crystal; symmetry; experiment; method; result
wurtzite lanthanum mononitride; -; LaN (Fm-3m): density 6.813 g/cm³ (X-ray), cohesive energy 1205 kJ/mol (heats of formation); r²SCAN+rVV10; "D_calc 5.86 g/cc; E_compound − E_competing phases 56 meV/atom; cohesion energy 6.05 eV atom⁻¹"
Cu2 Si1 Te4 Zn1; I-4, no. 82; Cu2 Si1 Te4 Zn1 (tetragonal): density 5.795 g/cm³ (from X-ray cell); r²SCAN+rVV10; "D_calc 5.80 g/cc; E_compound − E_competing phases 8 meV/atom; cohesion energy 3.31 eV atom⁻¹"
alpha-anhydrous magnesium sulfate; -; "density 2.96 g/cm³ (orthorhombic); MgSO4 (phase not stated): cohesive energy 2708.1 kJ/mol, or 4.6779 eV per atom (enthalpy of atomisation at 298 K)"; r²SCAN+rVV10; "D_calc 3.09 g/cc; E_compound − E_competing phases -92 meV/atom; cohesion energy 4.87 eV atom⁻¹"
Zr6ZnSn; Pm-3; -; r²SCAN; "D_calc 7.03 g/cc; E_compound − E_competing phases 44 meV/atom; cohesion energy 5.11 eV atom⁻¹; Fermi-level density of states 1.02 per eV per atom"
Cu2MgV2O8; P-1; -; r²SCAN+U; D_calc 4.12 g/cc
K2MgS2; Ibam; -; r²SCAN; "D_calc 2.00 g/cc; E_compound − E_competing phases -35 meV/atom; cohesion energy 3.38 eV atom⁻¹"
As1 Pd3; I-4, no. 82; density 10.91 g/cm³ (Fe3P type, X-ray density); r²SCAN; "D_calc 10.69 g/cc; E_compound − E_competing phases -23 meV/atom; cohesion energy 4.16 eV atom⁻¹; Fermi-level density of states 0.38 per eV per atom"
silicon monoselenide (SiSe); Cmc21, no. 36; -; r²SCAN; "D_calc 3.47 g/cc; E_compound − E_competing phases 54 meV/atom; cohesion energy 3.94 eV atom⁻¹"
Co2 Fe3; I4/mmm, no. 139; -; r²SCAN; "D_calc 8.24 g/cc; E_compound − E_competing phases 3 meV/atom; cohesion energy 4.88 eV atom⁻¹; Fermi-level density of states 0.34 per eV per atom"
germanium ditelluride (GeTe2); P63/mmc, no. 194; -; r²SCAN+D4; "D_calc 5.70 g/cc; E_compound − E_competing phases 162 meV/atom; Fermi-level density of states 0.61 per eV per atom"
Ga8 Ge1 O14; Pmc21, no. 26; -; r²SCAN; "D_calc 4.83 g/cc; E_compound − E_competing phases 72 meV/atom; cohesion energy 4.87 eV atom⁻¹"
La4Sb2Te; I-42d; -; r²SCAN+rVV10; "D_calc 6.86 g/cc; E_compound − E_competing phases 36 meV/atom; cohesion energy 4.99 eV atom⁻¹; Fermi-level density of states 0.97 per eV per atom"
Ba1 Ge1 Se4 Zn1; Ama2, no. 40; density 4.897 g/cm³ (orthorhombic, from X-ray cell); r²SCAN; "D_calc 4.78 g/cc; E_compound − E_competing phases -8 meV/atom; cohesion energy 3.62 eV atom⁻¹"
Bi1 In1 O8 Ta2; P2/c, no. 13; -; r²SCAN+rVV10; "D_calc 8.94 g/cc; E_compound − E_competing phases 10 meV/atom; cohesion energy 6.29 eV atom⁻¹"
Ag1 Ga1 Hg2 Te4; I-42m, no. 121; -; r²SCAN+rVV10; "D_calc 6.96 g/cc; E_compound − E_competing phases 2 meV/atom; cohesion energy 2.42 eV atom⁻¹"
Nb2 Se1; C2/m, no. 12; -; GGA-PBEsol; "D_calc 8.07 g/cc; E_compound − E_competing phases -4 meV/atom; Fermi-level density of states 0.54 per eV per atom"
copper cobalt sulfide (CuCo2S4); Fd-3m, no. 227; density 4.83 g/cm³ (carrollite); r²SCAN; "D_calc 4.91 g/cc; E_compound − E_competing phases -41 meV/atom; cohesion energy 4.11 eV atom⁻¹; Fermi-level density of states 0.58 per eV per atom"
strontium ferrate(VI) (SrFeO4); I41/a, no. 88; -; r²SCAN; "D_calc 4.18 g/cc; E_compound − E_competing phases 69 meV/atom; cohesion energy 4.81 eV atom⁻¹"
Li2 Pd2 Si1; Fddd, no. 70; -; r²SCAN+rVV10; "D_calc 6.43 g/cc; E_compound − E_competing phases -1 meV/atom; cohesion energy 3.99 eV atom⁻¹; Fermi-level density of states 0.24 per eV per atom"
PbTiS2; R-3m; -; r²SCAN; "D_calc 5.92 g/cc; E_compound − E_competing phases 4 meV/atom; cohesion energy 4.54 eV atom⁻¹; Fermi-level density of states 0.55 per eV per atom"
Ba3 Nb1 O6; P1, no. 1; -; r²SCAN+rVV10; "D_calc 5.78 g/cc; E_compound − E_competing phases 96 meV/atom; cohesion energy 5.96 eV atom⁻¹"
defect chalcopyrite CdAl2Te4; I-4, no. 82; density 5.1 g/cm³ (defect chalcopyrite (uncertain)); r²SCAN+rVV10; "D_calc 4.97 g/cc; E_compound − E_competing phases -26 meV/atom; cohesion energy 3.25 eV atom⁻¹"
Al3 Pd3 Y2 Zr1; Amm2, no. 38; -; r²SCAN; "D_calc 6.45 g/cc; E_compound − E_competing phases 26 meV/atom; cohesion energy 4.96 eV atom⁻¹; Fermi-level density of states 0.63 per eV per atom"
CeIrAl4Si2; P4/mmm; -; r²SCAN; "D_calc 5.73 g/cc; E_compound − E_competing phases -64 meV/atom; cohesion energy 5.05 eV atom⁻¹; Fermi-level density of states 0.31 per eV per atom"